Simulation summary

| Compound | Symmetry | Theory | g(EF) [per eV per atom] |
|---|---|---|---|
| BaGa2Sn | Pnma | r²SCAN | 0.27 |